Computed values

harmonic transition-state theory on optB88-vdW//rev-vdW-DF2 predicts that the reaction Ru(C6H6)(chd)* → Ru(cyclo[CCHCHCHCHCH])(chd)* + H* on Ru(0001) precovered with 5.0 O per nm² (1.59 nm² cell, chd: 1,3-cyclohexadiene) (remark: the same calculation in rev-vdW-DF2 missed its lab check on clean surfaces' barriers; may be too fast, as any rise to the separated fragments isn't counted) has a log10 of the forward rate constant in s⁻¹ at 200 °C of 8.2, a log10 of the forward rate constant in s⁻¹ at 300 °C of 9.1 and a log10 of the forward rate constant in s⁻¹ at 400 °C of 9.7.